Compound & Case & Method & Remark & Gibbs free energy barrier at 25 °C (largest rise from the reactants or any preceding minimum) [kJ/mol] & log10 k (Eyring, per bond, k in s⁻¹, 25 °C, 1 M etchant) \\
\hline
attack of HF(aq) that breaks the Si–N bond of Si(NH$_{2}$)$_{3}$-NH$_{2}$ (a cluster representing silicon nitride) & associative path, 1 extra explicit water, 1 M etchant & DLPNO-CCSD(T)/CBS//B3LYP-D4 plus ωB97M-V/SMD solvation & this method missed its lab check; ωB97M-V's Si-N barriers are far below those from measured etch rates & 20.8 & 9.2 \\